- NbB3 [C2/c]: r2SCAN, for the best-conducting or the mean polarisation (remark: above a zero of ε1 at 2.91 eV that is too damped to count) energy of the lowest plasmon for the best-conducting or the mean polarisation 23.84 eV